First-principles data

We ran BEEF-vdW on MnPd₃Au₂Ni₆ in No. 25 and found that its magnetization M is 0.6 μ_B/atom. When the (101̄0) surface plane of Pb₂Sn₂S₃Se in No. 166 (t_film = 4.8 Å) is calculated with HISS, the ionization energy is 5.0 eV. We ran r2SCAN+rVV10 on NaMnSi₂O₆ in No. 15 and found that its maximum site-projected spin moment is 3.440 Bohr magnetons. When V_Zr⁰ in Zr₄IrGa in No. 124 (24-atom simulation cell) is calculated with OFR2, the N(E) within ~0.4 eV of EF is 1.140 states/eV per atom. When V_Pt⁰ in PtPd₄Se₈ in No. 166 (52-atom host supercell, chemical potentials taken from the elemental phases) is calculated with SevenNet-0 (machine-learned potential), the E_form is -0.8 eV. We ran r2SCAN+rVV10 on Zn_Ga in Ag₂GaGeTe₄ in No. 82 (site fraction 1/4) (remark: doubtful: it includes the strain energy of another functional's geometry) and found that its substitution energy E_sub is -0.4 eV. We ran r2SCAN+D3(BJ)-ATM on O_F (site 4 of 6) in MgBi₂F₁₂ in No. 2 (site fraction 1/24) and found that its substitution energy E_sub is 3.5 eV. We ran HSE06 on ordered ZnS₀.₅Se₀.₅ in No. 6 and found that its calculated largest energy gap near the Fermi level is 2.758 eV and its calculated E_LUMO − E_HOMO is 2.758 eV.